r²SCAN+rVV10 gives MgSe (space group Pm-3n) a Se 4p PDOS per atom integrated over occupied states of 5.4 and a mean energy of the filled selenium 4p states measured from the valence band edge of -1.57 eV.
DFT (r2SCAN) predicts that LaPd8Ga4 (space group I4/mmm) has a La 5d PDOS per atom integrated over occupied states of 2.0, a lanthanum 5d band centre (filled states only, Fermi level at zero) of -3.15 eV, a La 4f PDOS per atom integrated over occupied states of 0.2, a lanthanum 4f band centre (filled states only, Fermi level at zero) of -2.34 eV, a Pd 4d PDOS per atom integrated over occupied states of 9.3 and a palladium 4d band centre (filled states only, Fermi level at zero) of -3.12 eV.
DFT (r2SCAN) gives TiNb5Co6 (space group Immm) a Ti 3d PDOS per atom integrated over occupied states of 2.9, a titanium 3d band centre (filled states only, Fermi level at zero) of -2.05 eV, a Nb 4d PDOS per atom integrated over occupied states of 4.4, a niobium 4d band centre (filled states only, Fermi level at zero) of -2.49 eV, a Co 3d PDOS per atom integrated over occupied states of 7.7 and a cobalt 3d band centre (filled states only, Fermi level at zero) of -2.67 eV.
DFT (r2SCAN) predicts that La3Ga2Sn2 (space group Immm) has a La 5d PDOS per atom integrated over occupied states of 2.1, a lanthanum 5d band centre (filled states only, Fermi level at zero) of -1.64 eV, a La 4f PDOS per atom integrated over occupied states of 0.1, a lanthanum 4f band centre (filled states only, Fermi level at zero) of -1.45 eV, a Ga 4s PDOS per atom integrated over occupied states of 1.0 and a gallium 4s band centre (filled states only, Fermi level at zero) of -6.82 eV.
DFT (r2SCAN) gives LaPdCu (space group P-6m2) a Cu 3d PDOS per atom integrated over occupied states of 9.7 and a copper 3d band centre (filled states only, Fermi level at zero) of -2.98 eV.
DFT (r2SCAN) predicts that tugtupite (Na4BeAlSi4O12Cl) has an Al 3p PDOS per atom integrated over occupied states of 0.7, a mean energy of the filled aluminum 3p states measured from the valence band edge of -3.55 eV, a Si 3p PDOS per atom integrated over occupied states of 0.9, a mean energy of the filled silicon 3p states measured from the valence band edge of -4.17 eV, an O 2p PDOS per atom integrated over occupied states of 5.2 and a mean energy of the filled oxygen 2p states measured from the valence band edge of -2.42 eV.
DFT (r2SCAN) gives CeNiAl4 (space group Cmcm) a Ce 5d PDOS per atom integrated over occupied states of 2.7, a cerium 5d band centre (filled states only, Fermi level at zero) of -2.54 eV, a Ce 4f PDOS per atom integrated over occupied states of 1.1, a cerium 4f band centre (filled states only, Fermi level at zero) of -0.43 eV, a Ni 3d PDOS per atom integrated over occupied states of 8.9 and a nickel 3d band centre (filled states only, Fermi level at zero) of -2.57 eV.
DFT (r2SCAN) gives RbAlF4 (space group P4/mbm) a Rb 4p PDOS per atom integrated over occupied states of 6.0, a mean energy of the filled rubidium 4p states measured from the valence band edge of -6.73 eV, an Al 3p PDOS per atom integrated over occupied states of 0.5, a mean energy of the filled aluminum 3p states measured from the valence band edge of -3.45 eV, a F 2p PDOS per atom integrated over occupied states of 5.7 and a mean energy of the filled fluorine 2p states measured from the valence band edge of -1.67 eV.
r²SCAN+U+rVV10 gives CoWTeO6 (space group P21212) a Te 5p PDOS per atom integrated over occupied states of 1.8, a mean energy of the filled tellurium 5p states measured from the valence band edge of -4.73 eV, an O 2p PDOS per atom integrated over occupied states of 4.9 and a mean energy of the filled oxygen 2p states measured from the valence band edge of -3.21 eV.
DFT (r2SCAN) gives delta-Y2Si2O7 (space group Pnma) an Y 4d PDOS per atom integrated over occupied states of 1.1, a mean energy of the filled yttrium 4d states measured from the valence band edge of -2.72 eV, a Si 3p PDOS per atom integrated over occupied states of 0.9, a mean energy of the filled silicon 3p states measured from the valence band edge of -3.83 eV, an O 2p PDOS per atom integrated over occupied states of 5.1 and a mean energy of the filled oxygen 2p states measured from the valence band edge of -2.27 eV.
DFT (r2SCAN) predicts that BaAlSi4O3N5 (space group Cmc21) has a Ba 5p PDOS per atom integrated over occupied states of 5.9, a mean energy of the filled barium 5p states measured from the valence band edge of -11.99 eV, an Al 3p PDOS per atom integrated over occupied states of 0.8, a mean energy of the filled aluminum 3p states measured from the valence band edge of -4.25 eV, a Si 3p PDOS per atom integrated over occupied states of 1.1 and a mean energy of the filled silicon 3p states measured from the valence band edge of -5.42 eV.
DFT (r2SCAN) predicts that LuAuGe (space group P63mc) has a Lu 5d PDOS per atom integrated over occupied states of 2.2, a lutetium 5d band centre (filled states only, Fermi level at zero) of -4.06 eV, a Lu 4f PDOS per atom integrated over occupied states of 14, a lutetium 4f band centre (filled states only, Fermi level at zero) of -6.12 eV, an Au 5d PDOS per atom integrated over occupied states of 9.5 and a gold 5d band centre (filled states only, Fermi level at zero) of -6.21 eV.